Simulation summary

HSE06@PBE run on W2SSe3 [P2/m], atomically thin sheet, number of layers: 1 (remark: doubtful) finished: valence band maximum below the vacuum level = 5.22 eV
PBE run on AlN [F-43m], (110) slab, 4.7 Å slab finished: average nearest-neighbour interatomic distance = 1.832 Å, slab thickness d between the centres of the outermost atoms = 3.118 Å, shortest nearest-neighbor distance = 1.799 Å
r2SCAN+SOC run on Cs2PtCl3F3 [Fmm2] finished: ΔH_f = -1.94 eV/atom
r2SCAN run on LaFeSi [P4/nmm], neutral missing iron atom (v_Fe), 24-atom supercell, elemental reference states finished: defect formation enthalpy ΔH_f = 0.97 eV